Simulation summary

DFT-r2SCAN predicts that a Ga atom (bonded to 5 O; 3.86 Å from the defect) at an O vacancy with two H 2.2 and 4.7 Å away (charge +2; as one H on metal and a hydroxyl; the missing O was bonded to 2 In, 1 Ga and 1 Zn; the metals nearest to the vacant site are Zn at 2.0 Å, Ga at 2.1 Å, In at 2.5 Å, In at 2.9 Å and Ga at 3.2 Å) in amorphous In-Ga-Zn oxide (In:Ga:Zn = 1:2:1) (remark: such values missed their lab check; a learned potential made the glass) has a ⁷¹Ga quadrupole coupling constant (C_Q) of -12.2 MHz and a η (EFG) of 0.41.
LAK on r²SCAN geometries gives a Ga atom (bonded to 5 O; 3.78 Å from the defect) at an O vacancy (charge 0; the missing O was bonded to 2 Ga and 1 Zn; nearest metals Ga at 1.6 Å, Zn at 1.7 Å, Ga at 2.2 Å, Ga at 2.6 Å and In at 3.3 Å) in amorphous 1:4:1 indium-gallium-zinc oxide (remark: such values missed their lab check; a learned potential made the glass) a ⁷¹Ga quadrupole coupling constant (C_Q) of 14.8 MHz.
DFT-r2SCAN predicts that a Ga atom (bonded to 5 O; 3.77 Å from the defect) at an O vacancy (charge +2; the missing O was bonded to 4 In; nearest metals In at 2.3 Å, In at 2.3 Å, In at 2.5 Å, In at 2.7 Å and Ga at 3.8 Å) in amorphous indium gallium oxide with an atomic In:Ga ratio of 2:1 (remark: such values missed their lab check; a learned potential made the glass) has a ⁷¹Ga quadrupole coupling constant (C_Q) of 16.5 MHz and a η (EFG) of 0.67.
HSE06 on r²SCAN geometries predicts that a Ga atom (bonded to 4 O; 2.76 Å from the defect) at interstitial H (charge +1; as a hydroxyl; nearest metals Ga at 2.6 Å, Ga at 2.6 Å, In at 2.7 Å, Zn at 2.8 Å and Ga at 2.8 Å) in amorphous In-Ga-Zn oxide (In:Ga:Zn = 2:3:1) (remark: such values missed their lab check; a learned potential made the glass; includes a lasting rearrangement of the glass) has a ⁷¹Ga quadrupole coupling constant (C_Q) of 19.1 MHz.
HSE06 on r²SCAN geometries predicts that a Ga atom (bonded to 4 O; 3.39 Å from the defect) at an O vacancy (charge 0; the missing O was bonded to 2 In and 2 Ga; nearest metals Ga at 1.0 Å, Ga at 2.2 Å, In at 2.2 Å, In at 2.8 Å and Ga at 3.2 Å) in amorphous indium gallium oxide with an atomic In:Ga ratio of 1:5 (remark: such values missed their lab check; a learned potential made the glass) has a ⁷¹Ga quadrupole coupling constant (C_Q) of -8.8 MHz.
LAK on r²SCAN geometries gives a Ga atom (neighbours O at 1.81, 1.82 and 1.87 Å; H at 1.67 Å; nearest metal Ga at 3.01 Å; 1.67 Å from the defect) at interstitial H (charge -1; as H on metal; nearest metals Ga at 1.7 Å, In at 1.8 Å, Ga at 2.7 Å, In at 3.1 Å and Ga at 3.3 Å) in amorphous In-Ga oxide (In:Ga = 1:1) (remark: such values missed their lab check; a learned potential made the glass; usually not the lowest form at this charge; includes a lasting rearrangement of the glass) a ⁷¹Ga quadrupole coupling constant (C_Q) of 29.6 MHz and a η (EFG) of 0.78.
DFT-r2SCAN gives a Ga atom (bonded to 4 O; 3.41 Å from the defect) at an O vacancy holding two H (charge 0; as two H on metals; the missing O was bonded to 3 In and 1 Ga; nearest metals Ga at 1.9 Å, In at 2.3 Å, In at 2.4 Å, In at 2.8 Å and Zn at 3.3 Å) in amorphous InGaZnO$_4$ with a low mass density of 5.53 g cm⁻³ (remark: such values missed their lab check; a learned potential made the glass; includes a lasting rearrangement of the glass) a ⁷¹Ga quadrupole coupling constant (C_Q) of -11.9 MHz and a η (EFG) of 0.21.
HSE06 on r²SCAN geometries predicts that a Ga atom (bonded to 4 O; 3.95 Å from the defect) at interstitial H (charge -1; as H on metal; nearest metals Ga at 1.7 Å, Ga at 1.8 Å, Ga at 2.6 Å, Ga at 2.9 Å and Ga at 3.2 Å) in Ga$_2$O$_3$ (amorphous) (remark: such values missed their lab check; a learned potential made the glass; usually not the lowest form at this charge; the sign means little, as η is near 1) has a ⁷¹Ga quadrupole coupling constant (C_Q) of 20.9 MHz.
HSE06 on r²SCAN geometries gives a Ga atom (bonded to 4 O; 3.91 Å from the defect) at an O vacancy (charge 0; the missing O was bonded to 3 Ga; nearest metals Ga at 1.3 Å, Ga at 1.8 Å, Ga at 2.9 Å, Zn at 3.4 Å and Ga at 3.5 Å) in amorphous gallium zinc oxide with an atomic Ga:Zn ratio of 2:1 (remark: such values missed their lab check; a learned potential made the glass; includes a lasting rearrangement of the glass; the sign means little, as η is near 1) a ⁷¹Ga quadrupole coupling constant (C_Q) of 10.4 MHz.
DFT-r2SCAN predicts that a Ga atom (bonded to 4 O; 3.78 Å from the defect) at an O vacancy holding two H (charge +2; as one H on metal and a hydroxyl; the missing O was bonded to 1 In, 1 Ga and 1 Zn; nearest metals Zn at 1.9 Å, Ga at 1.9 Å, In at 2.3 Å, Ga at 3.3 Å and In at 3.7 Å) in amorphous 3:2:1 indium-gallium-zinc oxide (remark: such values missed their lab check; a learned potential made the glass) has a ⁷¹Ga quadrupole coupling constant (C_Q) of 21.4 MHz and a η (EFG) of 0.53.
HSE06 on r²SCAN geometries predicts that a Ga atom (neighbours O at 1.87, 1.92, 1.96 and 1.97 Å; H at 1.69 Å; nearest metal Zn at 2.77 Å; 1.69 Å from the defect) at an O vacancy holding two H (charge 0; as two H on metals; the missing O was bonded to 3 Ga; nearest metals Ga at 1.8 Å, Ga at 2.1 Å, Ga at 2.2 Å, Ga at 3.1 Å and Zn at 3.4 Å) in amorphous Ga-Zn oxide (Ga:Zn = 5:1) (remark: such values missed their lab check; a learned potential made the glass) has a ⁷¹Ga quadrupole coupling constant (C_Q) of 16.4 MHz and a η (EFG) of 0.52.
LAK on r²SCAN geometries predicts that a Ga atom (neighbours O at 1.77, 1.78 and 1.78 Å; nearest metal Ga at 2.88 Å; 2.45 Å from the defect) at an O vacancy (charge +2; the missing O was bonded to 3 Ga; nearest metals Ga at 2.1 Å, Ga at 2.4 Å, Ga at 2.5 Å, In at 3.2 Å and Ga at 3.3 Å) in amorphous indium gallium oxide with an atomic In:Ga ratio of 1:2 (remark: such values missed their lab check; a learned potential made the glass) has a ⁷¹Ga quadrupole coupling constant (C_Q) of 64.6 MHz and a η (EFG) of 0.08.
LAK on r²SCAN geometries predicts that a Ga atom (bonded to 4 O at 1.79 to 1.92 Å) in amorphous 4:1:1 indium-gallium-zinc oxide (defect-free, melt-quenched sample 6) (remark: such values missed their lab check; a learned potential made the glass; the sign means little, as η is near 1) has a ⁷¹Ga quadrupole coupling constant (C_Q) of -19.3 MHz.
HSE06 on r²SCAN geometries gives a Ga atom (bonded to 4 O; 3.38 Å from the defect) at interstitial H (charge -1; as H on metal; nearest metals Ga at 1.6 Å, Zn at 2.1 Å, Ga at 2.9 Å, Zn at 3.0 Å and Zn at 3.3 Å) in amorphous gallium zinc oxide with an atomic Ga:Zn ratio of 1:1 (remark: such values missed their lab check; a learned potential made the glass; usually not the lowest form at this charge) a ⁷¹Ga quadrupole coupling constant (C_Q) of 22.0 MHz.
DFT-r2SCAN predicts that a Ga atom (bonded to 4 O; 3.25 Å from the defect) at an O vacancy holding one H (charge +1; as H on metal; the missing O was bonded to 3 In; nearest metals In at 2.0 Å, In at 2.1 Å, In at 2.3 Å, Zn at 2.8 Å and Ga at 3.3 Å) in amorphous In-Ga-Zn oxide (In:Ga:Zn = 3:1:1) (remark: such values missed their lab check; a learned potential made the glass; includes a lasting rearrangement of the glass) has a ⁷¹Ga quadrupole coupling constant (C_Q) of -17.5 MHz and a η (EFG) of 0.88.